UPt₂GaSi [P4/nmm, tetragonal]; r2SCAN meta-GGA; cell volume per atom: 18.1 A^3/atom
Sr₂ZrTiO₆ [I4/m, tetragonal]; r²SCANh; ΔEf: -3.53 eV per atom
K2NiF4-type Eu₂TiO₄; r2SCAN meta-GGA; largest atomic magnetic moment: 6.57 μB; saturation magnetic polarisation Js: 1.74 T; absolute spin polarisation at the Fermi level: 86 %; energy advantage of parallel spin alignment over the best alternative arrangement: 6 meV per magnetic atom
ZnNi₄Mn₇F₂₄ [P312, trigonal]; r²SCAN+U; mass per unit volume: 4.36 g/cm3; energy relative to competing phases: 34 meV per atom
CsZn₂F₅ [I4₁md, tetragonal]; DFT (PBE); mass per unit volume: 4.07 g/cm3; energy relative to competing phases: 29 meV per atom; E_coh: 3.49 eV per atom
Rh3Pt2Ge3 [Pbam], no spin; r2SCAN meta-GGA; ΔEf: -0.40 eV per atom
In₂AlHTe₄ [Cm, monoclinic]; r2SCAN meta-GGA; cell volume per atom: 34.8 A^3/atom
KAg₂F₆ [Aea2, orthorhombic]; r2SCAN meta-GGA; largest atomic magnetic moment: 0.40 μB; saturation magnetic polarisation Js: 0.00 T; energy advantage of parallel spin alignment over the best alternative arrangement: -41 meV per magnetic atom
ordered Cs₀.₅Rb₀.₅Br [P4/mmm, tetragonal]; r²SCAN+rVV10; cell volume per atom: 36.2 A^3/atom
Ca₂Pt₃Ga [R-3m, rhombohedral]; rev-vdW-DF2; cell volume per atom: 18.6 A^3/atom
GaVMo₂O₆ [R-3, rhombohedral]; r²SCAN+U; cell volume per atom: 10.9 A^3/atom
K₂PtS [Cmcm, orthorhombic]; r2SCAN meta-GGA; cell volume per atom: 24.6 A^3/atom
BaMo3Te3 [P63/m]; r2SCAN meta-GGA; mass per unit volume: 7.23 g/cm3; energy relative to competing phases: 71 meV per atom; E_coh: 4.39 eV per atom; N(EF): 0.42 per eV per atom
Cs₂CoMnCl₆ [P-3m1, trigonal]; r²SCAN+U+rVV10; cell volume per atom: 27.1 A^3/atom
CoFe₃O₆ [C2, monoclinic], pair: Co Fe; a learned potential, in random cells that it relaxed and DFT didn't; energy of atomic ordering from a machine-learning force field (MLFF): -3 meV per atom
Ca₂VTcO₆ [P2₁/c, monoclinic]; r²SCAN+U; largest atomic magnetic moment: 1.46 μB; saturation magnetic polarisation Js: 0.00 T
Mn11Cu2Ga7 [P4/mmm]; r2SCAN meta-GGA (remark: the magnetic order is undecided); largest atomic magnetic moment: 3.81 μB; saturation magnetic polarisation Js: 0.15 T; absolute spin polarisation at the Fermi level: 15 %; energy advantage of parallel spin alignment over the best alternative arrangement: -52 meV per magnetic atom
K2MgSiS4 [C2]; HSEsol; cell volume per atom: 26.5 A^3/atom
Ba₁₁Ta₄V₄O₃₁ [R-3m, rhombohedral]; an optimally tuned hybrid with spin-orbit coupling; calculated E_gap: 5.15 eV
HfPdAl [P-62c]; r2SCAN meta-GGA; ΔEf: -0.77 eV per atom
Si₄HBr [P2/m, monoclinic], species: H2O O2; optB86b-vdW; energy release (−ΔE) on reactive uptake of H₂O: 1.93 eV per molecule; gravimetric H₂O uptake in the first step: 69.9 %; energy release (−ΔE) on reactive uptake of O₂: 8.65 eV per molecule; gravimetric O₂ uptake in the first step: 62.1 %
TaO₂Cl₂ [P2/c, monoclinic]; HSE06 hybrid DFT; calculated direct gap Eg^dir: 2.40 eV
SrCaTiO4 [Ama2]; HSE06 hybrid DFT; calculated E_gap: 5.76 eV
AlI₂Br [C2/m, monoclinic]; r²SCAN+D4; mass per unit volume: 3.61 g/cm3; energy relative to competing phases: 10 meV per atom